Simulation summary

With GGA-PBE, we obtain for Ti3Zn (space group Pm-3m) (on the lattice of Ti3Au) (remark: doubtful) a density of states at the Fermi energy of 1.055 states/eV per atom.